Formula  Space group  Method  Energy of formation [eV per atom]
ScAl2CON  R-3m  DFT (r2SCAN)  -1.8